Simulation summary

- C4H5N2O3P [No. 14], pressurized to 2 GPa: HSE06+D3(BJ) (remark: doubtful) direction-averaged hole mass m_h (harmonic mean) 2.461 mₑ
- SbGaO3 [No. 160]: PBEsol (remark: doubtful) direction-averaged hole mass m_h (harmonic mean) 1.515 mₑ
- In2Al3As3Sb2 [Imm2], +1.5% biaxial strain in the (001) plane: PBEsol direction-averaged hole mass m_h (harmonic mean) 0.098 mₑ, E(ε) − E(0) 2.989 meV/atom, average in-plane stress (tensile positive) 1.158 GPa
- K2PdF3Cl [Amm2]: SCAN (remark: doubtful) direction-averaged hole mass m_h (harmonic mean) 1.625 mₑ
- NiPtF6 [No. 148]: HSE06 (remark: doubtful) direction-averaged hole mass m_h (harmonic mean) 3.281 mₑ
- Lu2Se3 (lutetium(III) selenide) [No. 166], lattice fixed to that of Lu2S3: r²SCAN+D3(BJ) direction-averaged hole mass m_h (harmonic mean) 0.440 mₑ, median photon energy hν for optical transitions 5.124 eV
- CsMg3ZnPAs2 [Pmm2], -1% biaxial strain in the (010) plane: r²SCAN direction-averaged hole mass m_h (harmonic mean) 0.448 mₑ, median photon energy hν for optical transitions 4.442 eV, E(ε) − E(0) 1.421 meV/atom, average in-plane stress (tensile positive) -0.847 GPa
- Mg3FeO4 [Cmmm]: HSE06 (remark: not the ground state) direction-averaged hole mass m_h (harmonic mean) 4.436 mₑ, maximum spin magnetic moment on a single atom 3.572 μ_B
- InGaMgO4 [No. 160], ε_biax = +0.8% in the (0001) plane: PBEsol (remark: doubtful) direction-averaged hole mass m_h (harmonic mean) 2.932 mₑ
- CaTiIrAl [No. 216]: mBJ+SOC (remark: doubtful) direction-averaged hole mass m_h (harmonic mean) 0.848 mₑ
- InSbSe3 [Cc]: PBEsol direction-averaged hole mass m_h (harmonic mean) 0.500 mₑ
- SiSe2 (silicon diselenide) [No. 164], ε_biax = +2.25% in the (0001) plane: r²SCAN+rVV10 direction-averaged hole mass m_h (harmonic mean) 0.890 mₑ, E(ε) − E(0) 12.85 meV/atom, average in-plane stress (tensile positive) 4.124 GPa